Simulation summary

Q: What does r2SCAN+rVV10 give for the etch step (*O)2SiF2 + HF(g) + HF(g) → (*O)SiF3 + *OH + HF(g) (HF breaking the Si-O back bond, with a second HF as the proton's relay; once the site has reacted with 1 HF) on amorphous SiO2 with 4.1 F per nm² (at the Si that starts bonded to F at 1.56, F at 1.57, O at 1.60 and O at 1.60 Å, whose 1.60 Å bond breaks, 1.45 nm² cell) (remark: not checked against measurements; one patch of a glass that a learned potential made; one site of one small amorphous model; the surface is metastable, as it has a lower form)?
A: The total binding energy of the two coadsorbed reactants relative to the free molecules and surface (negative if bound) is -1.00 eV, the reaction energy ΔE_r (free reactants → free products) is -0.73 eV, the energy of reaction from infinitely separated reactants to surface-bound products prior to desorption is -1.15 eV and the desorption energy E_des of the volatile product is 0.42 eV.

Task: estimate the ωB97M-V//r2SCAN+rVV10 result for the etch step (*N)3Si(NH2) + HF(g) + HF(g) → (*N)2SiF(NH2) + *NH + HF(g) (HF breaking the Si-N back bond, with a second HF as the proton's relay) on amorphous Si3N4 with 4.3 NH2 and 4.3 NH per nm² (at a site where one Si atom starts bonded to N at 1.73, N at 1.73, N at 1.79, N at 1.79 Å, 1.16 nm² cell) (remark: not checked against measurements; a proton is already shared or passed in the adsorbed state; one patch of a glass that a learned potential made; one site of one small amorphous model; the surface is metastable, as it has a lower form).
Answer: total binding energy of the two co-adsorbed molecules before reaction (negative if bound) -1.63 eV